DFT results

[rev-vdW-DF2] (101) surface of α-cristobalite SiO2 with 4.9 Q³ silanols/nm², band of the symmetric C-H stretch of CH3 bonded to Si (3 modes per cell) at the reacting site before the step O-SiMe3* + HfCl4 → O-HfCl3* + SiMe3Cl (earlier: SiMe3(NMe2) binds at O-H and loses NMe2 as HNMe2), A_cell = 1.6 nm² (remark: such values missed their lab check in r2SCAN+rVV10): harmonic freq. (intensity-weighted avg.) = 2931 cm^-1